First-principles data

tetragonal BaGeSiZn2 [I4mm, No. 107], point defect V_Ge^{0}, 25-atom cell | HSE06 hybrid DFT | density of states N(E) averaged over approximately EF ± 0.4 eV 0.198 states/eV per atom
Al4PAsSb2 [P3m1], (11-20) surface, 6.2 Å film | DFT-LDA | calculated Eg (direct) 0.694 eV
tetragonal Ge2MoZr2 [P4/mbm, No. 127] | PBEsol+DMFT | largest long-lived d-shell local moment in the paramagnetic state 0.090 μB | highest instantaneous on-site magnetic moment of the d electrons 1.745 μB | quasiparticle mass renormalization 1.068
trigonal Cl6HgRbTl [P312, No. 149], point defect Tl_i^{0}, 27-atom cell, from the pure elements | r2SCAN+D3(BJ)-ATM | defect formation energy -0.4 eV
tetragonal Al5CoPd4 [P4/mmm, No. 123] | DFT (PBEsol) (remark: without LO-TO splitting) | highest Γ-point phonon frequency 374 cm-1
Ga6PAs5 [P31m], neutral Ga vacancy (site 3 of 3), 36-atom cell | TASK (remark: doubtful) | net magnetic moment of the simulation cell (spin only) 0.242 μB | highest spin moment of any atom 0.049 μB
tetragonal CoFe3(100) surface [P4/nmm, No. 129], 8.4 Å film | DFT (PBEsol) | calculated band gap 0.0 eV
tetragonal InPd2SiSr(100) surface [P4/nmm, No. 129], 4.3 Å film | DFT (PBEsol) (remark: doubtful) | density of states N(E) averaged over approximately EF ± 0.2 eV 0.418 states/eV per atom
gamma-trititanium pentaoxide [C2/c, No. 15], point defect Li_Ti (site 2 of 2), 1 in 12 | r2SCAN meta-GGA (remark: doubtful: the average over energy may be far from the value at the Fermi level itself, and can even change the other way) | density of states N(E) averaged over approximately EF ± 0.4 eV 0.562 states/eV per atom
monoclinic CoN3Ra [C2/m, No. 12] | PET-MAD-S 1.6 (machine-learned potential) | lowest zone-centre optic mode frequency (negative when imaginary) 59.49 cm-1
triclinic Cd4Hg2S3Te3 [P1, No. 1], point defect Te_Cd^{0} (site 2 of 4), 24-atom cell, from the pure elements | PBEsol+D3(BJ) (remark: doubtful: it includes the strain energy of another functional's geometry) | defect formation energy 2.2 eV
tetragonal Ca2Mg5Y [I4/mmm, No. 139], point defect V_Ca^{0}, 32-atom cell | HSE06 hybrid DFT | density of states N(E) averaged over approximately EF ± 0.4 eV 0.598 states/eV per atom
tetragonal BiCoLa2Zn [P4/mmm, No. 123], point defect H_i^{0}, 30-atom cell | DFT (PBEsol) | max. displacement of host atoms 0.218 Å
monoclinic FeNi4Pd(100) surface [C2/m, No. 12], 11.3 Å film | HSE06 hybrid DFT | E_vac − EF 4.2 eV
monoclinic Al2GaLi3S6 [Cm, No. 8] | r2SCAN meta-GGA | atomic volume 18 A^3/atom
Co10InRh3Ni2 [Pm] | r2SCAN meta-GGA | formation energy per atom 0.1 eV/atom